Computed values

HSE06 run on Hf4Nb2TiC7 [Imm2], Ge substituting for C (site 3 of 7), 1 in 14 finished: substitution energy E_sub = 3.15 eV
HSE06+D3(BJ) run on TiSn3SSe7 [#6], substitutional arsenic on the selenium site (As_Se) (site 3 of 7), on 1 of 14 sublattice sites finished: substitution energy E_sub = 1.83 eV
r2SCAN run on PbO2 [#62], substitutional ruthenium on the lead site (Ru_Pb), on 1 of 8 sublattice sites finished: substitution energy E_sub = -0.42 eV
HSE06 run on Cu2HgSnSeTe3 [Cm], Br substituting for Se, 1 in 4 (remark: doubtful: it includes the strain energy of another functional's geometry) finished: substitution energy E_sub = 0.49 eV
r2SCAN run on L12 TiCo3, substitutional rhodium on the cobalt site (Rh_Co), on 1 of 24 sublattice sites (remark: doubtful) finished: substitution energy E_sub = -0.76 eV
SevenNet-0 (machine-learned potential) run on wurtzite GaP [#186], substitutional copper on the gallium site (Cu_Ga), on 1 of 18 sublattice sites finished: substitution energy E_sub = 1.51 eV
HSE06 run on Sn4Ge5Si7 [Cm], C substituting for Si (site 1 of 7), 1 in 14 (remark: doubtful: it includes the strain energy of another functional's geometry) finished: substitution energy E_sub = 2.35 eV
PET-MAD-S 1.6 (machine-learned potential) run on PtSTe [#6], substitutional antimony on the tellurium site (Sb_Te) (site 1 of 4), on 1 of 8 sublattice sites (remark: doubtful: it includes the strain energy of another functional's geometry) finished: substitution energy E_sub = -0.02 eV